Calculated properties

Task: estimate the Boltzmann equation in PET-MAD (on a structure that the potential relaxed and DFT didn't) result for Ac1 O4 Ta1 in I41/a, No. 88 (temperature: 600).
Answer: phonon mean-free-path at a normalised accumulated thermal conductivity of 0.5 at 600 K (Peierls–Boltzmann equation, ML interatomic potential) 6.7 nm

Task: estimate the PBE result for CaAcRuIr3 in R3m.
Answer: ρ 13.50 g cm⁻³, formation energy with respect to competing phases 75 meV per atom, E_coh 6.08 eV/atom and Fermi-level density of states 0.99 per eV per atom